{"compound": "*Mo(CH2CHCHCH2)3 → *Mo(CH2CHCHCH2)2(CH2CHCCH2) + *H over Mo(110)", "method": "rev-vdW-DF2", "remark": "this method missed its lab check; the barrier may be far too high, as the path may not begin at the reactant's lowest pose", "activation barrier relative to the adsorbed reactant [eV]": 0.93}
{"compound": "*CF3CHO → *CF3CO + *H over Rh(100)", "method": "rev-vdW-DF2", "remark": "this method missed its lab check", "activation barrier relative to the adsorbed reactant [eV]": 0.10, "transition-state energy referenced to the vapor-phase reactant [eV]": -1.42}
{"compound": "reaction Ir(CH2CHCHCH2)(Cp)* → Ir(CH2CHCHCH2)* + (Cp)* on Ir(111) precovered with 5.6 CO per nm²", "system": "1.61 nm² cell", "method": "optB88-vdW//rev-vdW-DF2", "remark": "the same calculation in rev-vdW-DF2 missed its lab check on clean surfaces' barriers; the saddle is mainly another motion than the bond's breaking", "activation barrier relative to the adsorbed reactant [eV]": 1.10}
{"compound": "reaction Cu(iPr-amd)* → Cu(CH3CH(CH3)NC(CH2)NCH(CH3)CH3)* + H* on Al/Cu-terminated η2-CuAl(001) (axes b < c < a)", "system": "iPr-amd: N,N'-diisopropylacetamidinate", "method": "r2SCAN+rVV10//rev-vdW-DF2", "remark": "the same calculation in rev-vdW-DF2 missed its lab check", "activation barrier relative to the adsorbed reactant [eV]": 1.24, "transition-state energy referenced to the vapor-phase reactant [eV]": -3.51}
{"compound": "surface step Co(CO)3(NO)(ads) → Co(CO)2(NO)(ads) + CO(ads) on Al/Co-terminated CoAl(110) with a preadsorbed H coverage of 4.4 nm⁻²", "system": "0.91 nm² cell", "method": "rev-vdW-DF2", "remark": "this method missed its lab check on clean surfaces' barriers", "activation barrier relative to the adsorbed reactant [eV]": 0.19, "transition-state energy referenced to the vapor-phase reactant [eV]": -2.64, "ΔEa,app (covered − clean), with gas-phase reference states [eV]": 0.06}
{"compound": "reaction Al(Me-amd)(CH3)2* → Al(Me-amd)(CH3)* + CH3* on Al-terminated Ni2Al3(10-11)", "system": "Me-amd: N,N'-dimethylacetamidinate", "method": "rev-vdW-DF2", "remark": "this method missed its lab check", "activation barrier relative to the adsorbed reactant [eV]": 0.46, "transition-state energy referenced to the vapor-phase reactant [eV]": -1.81}
{"compound": "cleavage of cyclo[C(CH3)(SiCl)CHCHCHCH]* to cyclo[C(CH3)(Si)CHCHCHCH]* + Cl* on HfSi(210), Si termination, with axis lengths b < c < a", "method": "RPBE//rev-vdW-DF2", "activation barrier relative to the adsorbed reactant [eV]": 0.19}
{"compound": "surface reaction AlCl3(ads) → AlCl2(ads) + Cl(ads) on Al/Ni-terminated NiAl(110) initially covered with CH2CHCH2 at 3.2 per nm²", "system": "0.94 nm² cell", "method": "rev-vdW-DF2", "remark": "this method missed its lab check on clean surfaces' barriers; the surface itself rearranges", "activation barrier relative to the adsorbed reactant [eV]": 0.54, "ΔEa,app (covered − clean), with gas-phase reference states [eV]": -0.01}
{"compound": "reaction Al(CH3)2F* → Al(CH3)F* + CH3* on Al-terminated D0₂₃-ZrAl3(110)", "method": "r2SCAN+rVV10//rev-vdW-DF2", "remark": "the same calculation in rev-vdW-DF2 missed its lab check; the top lies below the separated reactants or products", "activation barrier relative to the adsorbed reactant [eV]": 0.03, "transition-state energy referenced to the vapor-phase reactant [eV]": -1.76}
{"compound": "CH3NHCH* dissociation to CH3NHC* + H* on the CoSi2(110) surface exposing both Co and Si", "method": "rev-vdW-DF2", "remark": "this method missed its lab check", "activation barrier relative to the adsorbed reactant [eV]": 0.92}
{"compound": "the reaction COH* → CO* + H* on Al/Ru-terminated RuAl(110)", "method": "RPBE//rev-vdW-DF2", "activation barrier relative to the adsorbed reactant [eV]": 0.92}
{"compound": "surface SiH3CH3 splitting into CH3 and SiH3, all adsorbed, on Ru/Si-terminated CsCl-type RuSi(110) precovered with 14.4 Si per nm²", "system": "0.97 nm² cell", "method": "r2SCAN+rVV10//rev-vdW-DF2", "remark": "the same calculation in rev-vdW-DF2 missed its lab check on clean surfaces' barriers", "activation barrier relative to the adsorbed reactant [eV]": 2.11, "transition-state energy referenced to the vapor-phase reactant [eV]": 1.81}
{"compound": "the reaction WO2(C2H5)Cl* → WO2Cl* + C2H5* on W(110)", "method": "rev-vdW-DF2", "remark": "this method missed its lab check", "activation barrier relative to the adsorbed reactant [eV]": 0.61}
{"compound": "CH3OH(ads) → CH3O(ads) + H(ads) on tetragonal MoSi2(110) (Mo/Si termination)", "method": "r2SCAN+rVV10//rev-vdW-DF2", "remark": "the same calculation in rev-vdW-DF2 missed its lab check", "activation barrier relative to the adsorbed reactant [eV]": 1.05, "transition-state energy referenced to the vapor-phase reactant [eV]": 0.10}
{"compound": "reaction NiCp(NO)* → Ni(NO)* + (Cp)* on Ni/Si-terminated NiSi(111) precovered with 2.6 N(CH3)2 per nm²", "system": "1.16 nm² cell", "method": "r2SCAN+rVV10//rev-vdW-DF2", "remark": "the same calculation in rev-vdW-DF2 missed its lab check on clean surfaces' barriers; the layer rearranges into a higher form than its reference, and a lower one may exist; an adsorbed state may be short-lived; the path may rise further; only an estimate, as no saddle converged", "activation barrier relative to the adsorbed reactant [eV]": 1.69}
{"compound": "reaction Ru(CH3)Cp(CO)2* → Ru(cyclo[CCHCHCHCH])(CH3)(CO)2* + H* on Ru(0001) precovered with 10.1 H per nm²", "system": "1.59 nm² cell", "method": "rev-vdW-DF2", "remark": "this method missed its lab check on clean surfaces' barriers; the search may have missed a lower arrangement of the layer", "activation barrier relative to the adsorbed reactant [eV]": 0.44, "transition-state energy referenced to the vapor-phase reactant [eV]": -2.06, "ΔEa,app (covered − clean), with gas-phase reference states [eV]": 0.58}